Computed values

Calculations on Ir adatom (single) on Ir(111), top layer Ir_3Ni in composition with transition-state theory on RPBE with PBEsol's prefactor (remark: not checked against measurements; the added element's arrangement is assumed; the prefactor is assumed, and may be tenfold off) yield a per-path rate constant for adatom exchange with a surface atom at 25 °C of 3.4e-11 s⁻¹, a per-path rate constant for adatom exchange with a surface atom at 100 °C of 1.4e-06 s⁻¹, a per-path rate constant for adatom exchange with a surface atom at 250 °C of 0.25 s⁻¹ and a per-path rate constant for adatom exchange with a surface atom at 400 °C of 200 s⁻¹.